Simulation summary

hexagonal GaN (P63mc) with O substituting for 2.78% of the N atoms (1.2×10²¹ cm⁻³), periodic charge-neutral doping, pristine r2SCAN lattice constants, SOC not included
functional: DFT-r2SCAN
remark: the same calculation in HSE06 missed its lab check
Fermi level relative to the valence band maximum: 3.492 eV
increase in the optical gap ΔE<sub>g</sub>,opt: 1.354 eV
optical effective mass of electrons m*<sub>opt</sub>: 0.468 m₀
unscreened plasma energy ħω_p: 1.90 eV

InGaZnO4 (R3m) with Hf on 25% of the In sites (3.1×10²¹ cm⁻³), crystal with Ga and Zn in separate layers, periodic array of neutral dopants, at the undoped r2SCAN lattice, no spin-orbit coupling
functional: TASK on r2SCAN geometries
remark: the same calculation in HSE06 missed its lab check
Fermi level relative to the valence band maximum: 4.441 eV
increase in the optical gap ΔE<sub>g</sub>,opt: 1.779 eV
optical effective mass of electrons m*<sub>opt</sub>: 0.702 m₀
unscreened plasma energy ħω_p: 2.45 eV

Se-doped GaN (P63mc, 2.08% of N sites substituted, 9.2×10²⁰ cm⁻³), periodic charge-neutral doping, pristine r2SCAN lattice constants, SOC not included
functional: TASK on r2SCAN geometries
remark: the same calculation in HSE06 missed its lab check
Fermi level relative to the valence band maximum: 4.095 eV
increase in the optical gap ΔE<sub>g</sub>,opt: 1.274 eV
optical effective mass of electrons m*<sub>opt</sub>: 0.411 m₀
unscreened plasma energy ħω_p: 1.75 eV

hexagonal ZnO (P63mc) with Lu substituting for 6.25% of the Zn atoms (2.6×10²¹ cm⁻³), periodic charge-neutral doping, pristine r2SCAN lattice constants, SOC not included
functional: LAK on r2SCAN geometries
remark: the same calculation in HSE06 missed its lab check
Fermi level relative to the valence band maximum: 3.172 eV
increase in the optical gap ΔE<sub>g</sub>,opt: 1.936 eV
optical effective mass of electrons m*<sub>opt</sub>: 0.579 m₀
unscreened plasma energy ħω_p: 2.51 eV

F-substituted β-Ga<sub>2</sub>O<sub>3</sub> (C2/m, F on O sites, F/(F+O) = 5.56 at.%, 3.2×10²¹ cm⁻³), uncharged dopants in a regular array, each next to 3 gallium atoms (1 in tetrahedral positions), r2SCAN lattice as before doping, mirror-only site symmetry, SOC ignored
functional: LAK on r2SCAN geometries
remark: the same calculation in HSE06 missed its lab check; another form is close in energy, and other methods may prefer it
Fermi level relative to the valence band maximum: 4.907 eV
increase in the optical gap ΔE<sub>g</sub>,opt: 1.674 eV
optical effective mass of electrons m*<sub>opt</sub>: 0.590 m₀
unscreened plasma energy ħω_p: 2.72 eV

β-Ga2O3 (C2/m) with Ta on 8.33% of the Ga sites (3.2×10²¹ cm⁻³), periodic array of neutral dopants, site beside 6 O, at the undoped r2SCAN lattice, no spin-orbit coupling
functional: LAK on r2SCAN geometries
remark: the same calculation in HSE06 missed its lab check; dopant states pin the Fermi level, so the carrier count is an estimate
Fermi level relative to the valence band maximum: 4.961 eV
increase in the optical gap ΔE<sub>g</sub>,opt: 1.718 eV
optical effective mass of electrons m*<sub>opt</sub>: 0.543 m₀
unscreened plasma energy ħω_p: 2.23 eV

3C-SiC (F-43m) containing 1.5×10²¹ cm⁻³ of substitutional Sb_Si (3.12% of the Si sublattice), periodic charge-neutral doping, pristine r2SCAN lattice constants, SOC not included
functional: DFT-r2SCAN
remark: the same calculation in HSE06 missed its lab check
Fermi level relative to the valence band maximum: 2.335 eV
optical effective mass of electrons m*<sub>opt</sub>: 0.374 m₀
unscreened plasma energy ħω_p: 2.36 eV

crystalline InGaZnO<sub>4</sub> (R3m) containing 7.7×10²⁰ cm⁻³ of substitutional Hf on 6.25% of the Zn positions, gallium and zinc occupying different crystal layers, neutral dopant superlattice, r2SCAN cell parameters of the undoped host, SOC excluded
functional: DFT-r2SCAN
remark: the same calculation in HSE06 missed its lab check
Fermi level relative to the valence band maximum: 3.183 eV
increase in the optical gap ΔE<sub>g</sub>,opt: 1.462 eV
optical effective mass of electrons m*<sub>opt</sub>: 0.500 m₀
unscreened plasma energy ħω_p: 2.06 eV